Computed values

Ti3Re2O10 (space group P42/mnm) / r2SCAN+U / shear elastic modulus 98 GPa / Young's modulus (Y) 260 GPa
Zn₈Ni₉Ca₂ (space group R3̄m, No. 166) / r2SCAN / shear elastic modulus 57 GPa / Young's modulus (Y) 148 GPa
RuScLaBaSiO₃ (space group P4/nmm, No. 129) / r2SCAN / shear elastic modulus 61 GPa / Young's modulus (Y) 156 GPa
GaCo₃Ge₂ (space group P6/mmm, No. 191) / r2SCAN / shear elastic modulus 90 GPa / Young's modulus (Y) 224 GPa